Calculated properties

Q: What does rev-vdW-DF2 on r2SCAN+rVV10 geometries give for single In atom on freestanding 1H-WSe2 monolayer with an Se divacancy formed by removing the top and bottom Se atoms of one column (remark: not checked against measurements; the saddle is unconfirmed)?
A: The cross-layer diffusion barrier starting at the landing site is 3.26 eV.

Q: What does transition-state theory on HSE06-D3(BJ)//r2SCAN+rVV10 give for the reaction [C3H7O]* + HfCp(NMe2)3 → NMe2* + [C3H7O]Hf(C5H5)(NMe2)2 (HfCp(NMe2)3 = (cyclopentadienyl)tris(dimethylamido)hafnium) at a full inhibitor layer of isopropanol (bound by iPrOH + OH* → C3H7O* + H2O; 5.0 per nm²) on amorphous HfO2 with 6.7 OH per nm² (1.19 nm² cell, gas at 10 Pa) (remark: not checked against measurements; from a constrained structure, not a true saddle; one patch of a glass that a learned potential made; the final products' energy is unknown; with estimated vibrations)?
A: The common logarithm of the net per-site reaction rate in s⁻¹ at 150 °C, competition from other reactions ignored is -59.2, the common logarithm of the net per-site reaction rate in s⁻¹ at 250 °C, competition from other reactions ignored is -49.2 and the common logarithm of the net per-site reaction rate in s⁻¹ at 350 °C, competition from other reactions ignored is -42.5.